Ga$_6$AlAs$_6$Sb [No. 160], neutral antisite As on the Ga sublattice ($\mathrm{As_{Ga}}$) (site 3 of 6), relative to the pure elements, supercell of 42 atoms / OFR2 (remark: doubtful: it includes the strain energy of another functional's geometry) / ΔE$_f$: 2.13 eV
VZn$_3$Ga$_3$ intermetallic [No. 166], neutral missing vanadium atom ($\mathrm{Va_{V}}$), 28 atoms/cell / DFT-r2SCAN / near-Fermi-level density of states (DOS, window half-width ≈ 0.4 eV): 0.349 states/eV per atom